Compound & Space group & Case & Method & E$_{surf}$ [J/m2] \\
\hline
Ba5O4 & I4/m & (101) surface, 9.3 Å film & r2SCAN+D3(BJ) & 0.46 \\